cubic Cl6Cs2Mn (Fm-3m) was studied in r2SCAN+U+rVV10, where its minimum matching area on ZnO(0001) within 2% lattice mismatch equals 102 Å².